{"compound": "Ni₄Nb₂O₉", "space_group": "P-3c1", "system": "gap: own, wavelength: 193, period: 100, width: 30, height: 150", "method": "r2SCAN+U, with independent particles", "optical constant n of the film at a wavelength of 193 nm": 2.06, "extinction coefficient κ of the film at a wavelength of 193 nm": 0.99}
{"compound": "NaNbSiO₅", "space_group": "P2₁/c", "system": "gap: G0W0, wavelength: 193, period: 100, width: 30, height: 150", "method": "r2SCAN with the gap of G0W0@r2SCAN, with independent particles", "optical constant n of the film at a wavelength of 193 nm": 2.73, "extinction coefficient κ of the film at a wavelength of 193 nm": 0.37}
{"compound": "Nd₂Cd₆S₉", "space_group": "P-31m", "system": "gap: G0W0, wavelength: 193, period: 100, width: 30, height: 150", "method": "r2SCAN with the gap of G0W0@r2SCAN, with independent particles", "optical constant n of the film at a wavelength of 193 nm": 2.34, "extinction coefficient κ of the film at a wavelength of 193 nm": 1.21}
{"compound": "ordered KIn₀.₅Ga₀.₅S₂", "space_group": "C2/c", "system": "gap: HSE06, wavelength: 193, period: 100, width: 30, height: 150", "method": "r2SCAN with the gap of HSE06, with independent particles", "optical constant n of the film at a wavelength of 193 nm": 2.51, "extinction coefficient κ of the film at a wavelength of 193 nm": 1.12}
{"compound": "Y₂AsBr₂", "space_group": "R-3m", "system": "gap: HSE06, wavelength: 193, period: 100, width: 27, height: 150", "method": "r2SCAN, with independent particles", "optical constant n of the film at a wavelength of 193 nm": 2.33, "extinction coefficient κ of the film at a wavelength of 193 nm": 1.27}
{"compound": "SrCaSbI", "space_group": "R3m", "system": "gap: G0W0, wavelength: 193, period: 100, width: 30, height: 150", "method": "r2SCAN with the gap of G0W0@r2SCAN, with independent particles", "optical constant n of the film at a wavelength of 193 nm": 1.92, "extinction coefficient κ of the film at a wavelength of 193 nm": 1.50}
{"compound": "brannerite CdV₂O₆", "system": "gap: HSE06, wavelength: 193, period: 100, width: 30, height: 200", "method": "r2SCAN+U with the gap of HSE06, with independent particles", "optical constant n of the film at a wavelength of 193 nm": 2.16, "extinction coefficient κ of the film at a wavelength of 193 nm": 1.12}
{"compound": "MgPdF₆", "space_group": "R-3", "system": "gap: HSE06, wavelength: 193, period: 100, width: 30, height: 150", "method": "r2SCAN with the gap of HSE06, with independent particles", "optical constant n of the film at a wavelength of 193 nm": 2.42, "extinction coefficient κ of the film at a wavelength of 193 nm": 0.81}
{"compound": "cubic double perovskite Ba₂YNbO₆", "system": "gap: HSE06, wavelength: 193, period: 100, width: 30, height: 150", "method": "r2SCAN with the gap of HSE06, with independent particles", "optical constant n of the film at a wavelength of 193 nm": 2.31, "extinction coefficient κ of the film at a wavelength of 193 nm": 1.21}
{"compound": "RbBa4Zr4N8F", "space_group": "I4/mmm", "system": "gap: G0W0, wavelength: 193, period: 100, width: 30, height: 150", "method": "r2SCAN with the gap of G0W0@r2SCAN, with independent particles", "optical constant n of the film at a wavelength of 193 nm": 2.34, "extinction coefficient κ of the film at a wavelength of 193 nm": 1.22}